Computed values

| Compound | Symmetry | Functional | Direct absorption onset at α = 1 μm⁻¹ [eV] | Theoretical offset of the absorption onset above the band gap [eV] | Direct absorption onset at α = 10 μm⁻¹ [eV] | Direct optical absorption coefficient α at λ = 589 nm [per μm] | Limiting efficiency of a 0.5-micrometre-thick solar cell based on the direct absorption spectrum [%] |
|---|---|---|---|---|---|---|---|
| SrNpTaO6 | No. 163 | r2SCAN shifted to the HSE06 gap | 3.10 | 0.12 | 3.11 | 0.00 | 3.1 |
| CBr3F | No. 62 | r2SCAN+rVV10 shifted to the HSE06 gap | 4.69 | 0.05 | 5.01 | 0.00 | 0.0 |